{"compound": "CaGa2O4", "space_group": "P21/c", "system": "interstitial Ag", "method": "r2SCAN, against HSE06's band edges", "defect's donor level, below the conduction-band bottom [eV]": 0.48, "defect's deepest level, from the nearer band edge [eV]": 0.90, "defect's acceptor level, above the valence-band top [eV]": 4.40}
{"compound": "orthorhombic SrSnO3", "space_group": "Pnma", "system": "missing O atom (VO)", "method": "r2SCAN, against HSE06's band edges", "defect's donor level, below the conduction-band bottom [eV]": 0.79, "defect's deepest level, from the nearer band edge [eV]": 0.99}
{"compound": "Cu2IBr", "space_group": "I-42d", "system": "interstitial H", "method": "r2SCAN+rVV10, against HSE06's band edges", "defect's donor level, below the conduction-band bottom [eV]": 2.22, "defect's acceptor level, above the valence-band top [eV]": 1.21, "defect's deepest level, from the nearer band edge [eV]": 1.21, "formation energy of interstitial H⁺ at the valence-band top [eV]": 1.02}
{"compound": "tetragonal Cu2CdSiTe4", "space_group": "I-4", "system": "interstitial H atom (H_i)", "method": "r2SCAN, against HSE06's band edges", "defect's donor level, below the conduction-band bottom [eV]": 0.80, "defect's acceptor level, above the valence-band top [eV]": 0.41, "defect's deepest level, from the nearer band edge [eV]": 0.41, "formation energy of interstitial H⁺ at the valence-band top [eV]": 1.35}